Within r2SCAN+U, CuNi$_{12}$O$_6$(OH)$_{10}$F$_4$ (C2/m) (remark: the magnetic order is undecided) is found to have a net moment of 0.16 μB per atom. Within DFT-r2SCAN, the (201) surface of SrLaN3 (Cmcm) is found to have a surface energy of 0.50 J/m². Within G₀W₀@r2SCAN, with the vacuum from r2SCAN, the (20-1) surface of Y4Sc2O9 (C2/m) is found to have an ionisation energy by G0W0 at the most stable face of 7.89 eV and an electron affinity by G0W0 at the most stable face of 1.77 eV. Li2MgO2 (P-3m1) was studied in DFT-r2SCAN, where its calculated band gap equals 5.90 eV. Ca$_3$Pt$_2$(110) (P4/mbm) was studied in DFT-r2SCAN, where its surface energy equals 0.90 J/m². CaPdAs (I4$_1$md) was studied in r2SCAN+rVV10, where its shear modulus equals 31 GPa and its Young's modulus equals 83 GPa. Within DFT-HSE06, gallium monoxide (Pnnm) is found to have an energy of formation of -1.65 eV per atom. zirconium monosulfide(001) (P4/nmm) was studied in DFT-r2SCAN, where its work function equals 3.35 eV. CaCu$_6$O$_8$ (Fm$\bar{3}$m) was studied in DFT-r2SCAN, where its density equals 4.75 g/cm³, its energy above competing phases equals 78 meV/atom, its cohesive energy equals 4.25 eV/atom and its states at Fermi level equals 0.16 per eV per atom. Within DFT-HSE06, SrBe$_{11}$Se$_{12}$ (P$\bar{3}$1m) is found to have a calculated band gap of 0.95 eV. Nb$_5$Au$_2$Zn (P4/mmm) was studied in DFT-r2SCAN (remark: the magnetic order is undecided), where its net moment equals 0.06 μB per atom. Within DFT-HSE06, Cs$_9$AsTe$_3$ (P2/m) is found to have a calculated least direct gap of 0.81 eV and a calculated band gap with spin-orbit coupling of 0.80 eV. Within DFT-r2SCAN, PbCoMnF$_6$(11$\bar{2}$2) (P312) is found to have a surface energy of 0.42 J/m². Within DFT-r2SCAN, Cu$_{23}$Au$_7$Tl$_2$ (I4/mmm) is found to have a net moment of 0.00 μB per atom. KGaTe$_2$ (I4/mcm) was studied in the study of doping limits (r2SCAN, against HSE06's band edges), where its p-type doping limit above the valence-band top equals -0.41 eV and its n-type doping limit below the conduction-band bottom equals -0.01 eV. Be$_2$SiC$_2$ (P4$_2$/nmc) was studied in DFT-r2SCAN, where its shear modulus equals 203 GPa and its Young's modulus equals 453 GPa. Within DFT-r2SCAN, Mg$_{27}$Cd$_8$SiTe$_{36}$(112) (P$\bar{4}$m2) (remark: perhaps lowered by a distortion) is found to have a surface energy of 0.43 J/m². Mn$_4$Pd$_9$In$_3$(102) (I4/mmm) was studied in RPBE (remark: on (102), C next to Pd, O to Mn and Pd), where its energy of CO2's fragments side by side in RPBE equals 0.43 eV. Within DFT-HSE06, TlCa$_5$Ge$_9$O$_{24}$ (Cm) is found to have a calculated band gap of 1.83 eV. Na$_2$Pb$_2$(SO$_4$)$_3$ (I2$_1$3) was studied in DFT-r2SCAN (remark: with most of the surface rearranged), where its flatness of the equilibrium shape equals 1, its elongation of the equilibrium shape equals 1 and its sphericity of the equilibrium shape equals 0.95. Within DFT-r2SCAN, lutetium pyrosilicate(110) (Fd$\bar{3}$m) (remark: may be polar) is found to have a surface energy of 1.73 J/m². lithium aluminum disulfide (I$\bar{4}$2d) was studied in DFT-r2SCAN, where its electrons' distance to the next band at their edge equals 0.83 eV, its holes' least distance to the next band, among the states near their edge equals 0.09 eV, its hole mass in the lightest direction equals 1.54 mₑ, its hole mass in the heaviest direction equals 1.88 mₑ, its distance from the holes' edge to the other spin's equals 0.00 eV and its holes' distance to the next band at their edge equals 0.18 eV. NbVO$_5$(001) (P4/n) was studied in DFT-r2SCAN, where its ionization potential equals 9.02 eV. La$_5$Th$_3$Ge$_6$ (R3) was studied in DFT-r2SCAN, where its density equals 7.65 g/cm³, its energy above competing phases equals 35 meV/atom, its cohesive energy equals 5.21 eV/atom and its states at Fermi level equals 0.90 per eV per atom.